compound; space group; method; inverse range of the screening [Å⁻¹]
CdCl2-type cadmium bromide; R-3m, no. 166; a fit to the RPA's screening (on r²SCAN's bands); 1.23
trigonal MgBrCl (magnesium bromide chloride); P-3m1, no. 164; a fit to the RPA's screening (on r²SCAN's bands); 1.24
rhombohedral CaPbB2O6; R-3, no. 148; a fit to the RPA's screening (on r²SCAN's bands); 1.42
tetragonal ordered Cs0.5Li0.5Cl; P4/nmm, no. 129; a fit to the RPA's screening (on r²SCAN's bands); 1.26
rock-salt calcium telluride; -; a fit to the RPA's screening (on r²SCAN's bands); 1.18
trigonal MgLiI3; P-31m, no. 162; a fit to the RPA's screening (on r²SCAN's bands); 1.15
orthorhombic BaHF (barium hydride fluoride); Pnma, no. 62; a fit to the RPA's screening (on r²SCAN's bands); 1.28